compound, case, method, calculated energy gap [eV]
BiSbTe3, "sheet, +3.2% biaxial strain in its plane", HSEsol, 0.84